Computed values

CuAg (I41/amd) by DFT (LDA) => lowest optical phonon frequency at Γ (imaginary shown as negative) 137.3 1/cm